{"compound": "BaPbNb2N2O4", "space_group": "I4mm", "method": "DFT-HSE06", "remark": "doubtful: it includes the strain energy of another functional's geometry", "enthalpy of mixing ΔH_mix from the I4cm end members PbNbNO2 and BaNbNO2 [meV atom⁻¹]": -0.221}